Computed values

Task: estimate the r²SCAN result for Li<sub>3</sub>Ga<sub>2</sub> (No. 166).
Answer: logarithmic mean energy of the phonons that couple in r2SCAN 17.9 meV, London penetration depth without defects in r2SCAN 40 nm, coherence length without defects in r2SCAN 6458 nm and product of λ and the phonons' mean square energy in r2SCAN 228 meV²

Task: estimate the r²SCAN result for LaPdSi<sub>3</sub> (No. 107).
Answer: logarithmic mean energy of the phonons that couple in r2SCAN 19.2 meV, London penetration depth without defects in r2SCAN 49 nm, coherence length without defects in r2SCAN 1827 nm and product of λ and the phonons' mean square energy in r2SCAN 253 meV²

Task: estimate the r²SCAN result for ScPd<sub>2</sub>Be<sub>2</sub>Al (No. 65).
Answer: logarithmic mean energy of the phonons that couple in r2SCAN 20.7 meV, London penetration depth without defects in r2SCAN 44 nm, coherence length without defects in r2SCAN 86 nm, spread of the superconducting gap over the Fermi surface in r2SCAN 85 % and product of λ and the phonons' mean square energy in r2SCAN 469 meV²

Q: What does r²SCAN give for RhH2 (Fm-3m)?
A: The logarithmic mean energy of the phonons that couple in r2SCAN is 34.2 meV, the London penetration depth without defects in r2SCAN is 40 nm, the coherence length without defects in r2SCAN is 2515 nm and the product of λ and the phonons' mean square energy in r2SCAN is 1742 meV².

Q: What does r²SCAN give for Pt<sub>4</sub>Hg<sub>2</sub>Si (No. 123)?
A: The logarithmic mean energy of the phonons that couple in r2SCAN is 9.6 meV and the product of λ and the phonons' mean square energy is 55 meV².

Task: estimate the r²SCAN result for Sr2RhH6 (Fm-3m).
Answer: logarithmic mean energy of the phonons that couple in r2SCAN 49.7 meV and product of λ and the phonons' mean square energy in r2SCAN 2492 meV²

Q: What does r²SCAN give for PtHgCd (No. 47)?
A: The logarithmic mean energy of the phonons that couple in r2SCAN is 6.8 meV and the product of λ and the phonons' mean square energy is 26 meV².

Task: estimate the r²SCAN result for LiAu8 (I4/mmm).
Answer: logarithmic mean energy of the phonons that couple in r2SCAN 8.1 meV and product of λ and the phonons' mean square energy 35 meV²